First-principles data

At the HSE level, the (110) surface of VPd2Au2 [I4/mmm] (7.8 Å film) (remark: doubtful: it includes the strain energy of another functional's geometry) shows a surface energy of 1.34 J/m².